LAK on r²SCAN geometries gives an O atom (bonded to 4 In; 2.61 Å from the defect) at an O vacancy holding one H (charge -1; as H on metal; the missing O was bonded to 3 In; nearest metals In at 1.4 Å, In at 1.9 Å, In at 2.3 Å, In at 3.1 Å and In at 3.8 Å) in In2O3 with an amorphous structure (remark: such values missed their lab check; a learned potential made the glass; metals trap two of the electrons, and in HSE06 such forms are almost never as stable as charge +1; the sign means little, as η is near 1) an oxygen-17 quadrupolar coupling C_Q of 1.99 MHz. LAK on r²SCAN geometries predicts that an O atom (bonded to 2 Ga and 2 Zn; 2.93 Å from the defect) at interstitial H (charge +1; as a hydroxyl; nearest metals Ga at 2.4 Å, Ga at 2.7 Å, In at 2.7 Å, Zn at 2.8 Å and Ga at 2.9 Å) in amorphous phase of In-Ga-Zn-O with 2:3:1 cation stoichiometry (remark: such values missed their lab check; a learned potential made the glass) has an oxygen-17 quadrupolar coupling C_Q of -1.84 MHz. HSE06 on r²SCAN geometries gives an O atom (neighbours Zn at 1.90 Å (which has 4 O), Zn at 1.91 Å (4 O), In at 2.00 Å (4 O); 3.73 Å from the defect) at an O vacancy (charge +2; the missing O was bonded to 1 Ga and 2 Zn; nearest metals Ga at 1.8 Å, Zn at 2.6 Å, Zn at 3.0 Å, Zn at 3.3 Å and Zn at 3.5 Å) in amorphous phase of In-Ga-Zn-O with 1:3:6 cation stoichiometry (remark: such values missed their lab check; a learned potential made the glass; includes a lasting rearrangement of the glass) an oxygen-17 quadrupolar coupling C_Q of 5.85 MHz and an asymmetry parameter of the nuclear quadrupole interaction of 0.48. LAK on r²SCAN geometries predicts that an O atom (bonded to 3 In; to 3 In and 1 Ga without the defect; 3.00 Å from the defect) at interstitial H (charge -1; as a hydroxyl; nearest metals In at 2.6 Å, In at 2.6 Å, In at 2.6 Å, In at 2.8 Å and In at 3.1 Å) in amorphous In-Ga-O with In:Ga = 3:1 (remark: such values missed their lab check; a learned potential made the glass; it may ionize in a larger cell; metals trap two of the electrons, and in HSE06 such forms are almost never as stable as charge +1; includes a lasting rearrangement of the glass) has an oxygen-17 quadrupolar coupling C_Q of 2.92 MHz. LAK on r²SCAN geometries gives an O atom (bonded to 1 Ga and 3 Zn; 3.18 Å from the defect) at an O vacancy holding one H (charge -1; as H on metal; the missing O was bonded to 2 Ga and 2 Zn; nearest metals Ga at 1.8 Å, Zn at 2.6 Å, Zn at 2.8 Å, Zn at 3.3 Å and Zn at 3.4 Å) in amorphous Ga-Zn-O with Ga:Zn = 1:2 (remark: such values missed their lab check; a learned potential made the glass; metals trap two of the electrons, and in HSE06 such forms are almost never as stable as charge +1; includes a lasting rearrangement of the glass) an oxygen-17 quadrupolar coupling C_Q of 2.31 MHz. HSE06 on r²SCAN geometries gives an O atom (bonded to 4 Ga; 3.04 Å from the defect) at an O vacancy holding one H (charge +1; as H on metal; the missing O was bonded to 3 Ga; nearest metals Ga at 2.0 Å, Ga at 2.4 Å, Ga at 2.5 Å, Ga at 3.1 Å and Zn at 3.5 Å) in amorphous Ga-Zn-O with Ga:Zn = 5:1 (remark: such values missed their lab check; a learned potential made the glass) an oxygen-17 quadrupolar coupling C_Q of 2.33 MHz. HSE06 on r²SCAN geometries gives an O atom (bonded to 1 In, 1 Ga and 2 Zn; 3.26 Å from the defect) at an O vacancy (charge +2; the missing O was bonded to 1 In, 1 Ga and 1 Zn; nearest metals Zn at 1.7 Å, In at 2.1 Å, Ga at 2.9 Å, Zn at 3.2 Å and Zn at 3.5 Å) in amorphous phase of InGaZnO4 (270 K/ps quench) (remark: such values missed their lab check; a learned potential made the glass; includes a lasting rearrangement of the glass) an oxygen-17 quadrupolar coupling C_Q of 4.21 MHz. LAK on r²SCAN geometries gives an O atom (bonded to 1 In and 3 Zn; 3.03 Å from the defect) at an O vacancy holding one H (charge -1; as H on metal; the missing O was bonded to 2 In and 2 Zn; nearest metals Zn at 2.0 Å, Zn at 2.1 Å, In at 2.1 Å, In at 2.3 Å and In at 3.7 Å) in amorphous phase of In-Ga-Zn-O with 5:1:6 cation stoichiometry (remark: such values missed their lab check; a learned potential made the glass; metals trap two of the electrons, and in HSE06 such forms are almost never as stable as charge +1; includes a lasting rearrangement of the glass) an oxygen-17 quadrupolar coupling C_Q of 1.52 MHz.